Calculated properties

Formula  System  Functional  Distance between the Nb and F atoms whose bond is broken in the reaction [angstrom]  MBO(Nb–F) for the bond broken during the reaction  Distance between the H and Cl atoms whose bond is broken in the reaction [angstrom]  MBO(H–Cl) for the bond broken during the reaction  d(Nb–Cl) for the bond formed by the reaction [angstrom]  Mayer bond order of the Nb–Cl bond formed in the reaction
prereaction complex for gas-phase formation of NbCl3F2 and HF from NbCl2F3 and HCl by protonolysis  S = 0  ωB97X-D3(BJ)  1.87  0.91  1.29  0.95  2.87  0.32